Fe11O16 [Pm] by HSE06 → net magnetic moment 0.89 μB/atom
ZrSnGe2 [Cmcm, No. 63] by r²SCAN → net magnetic moment 0.00 μB/atom
Na3MoN3 [C2/m, No. 12] by r²SCAN → net magnetic moment 0.00 μB/atom
PBr5 [P4/nmm, No. 129] by r2SCAN+rVV10 → net magnetic moment 0.00 μB/atom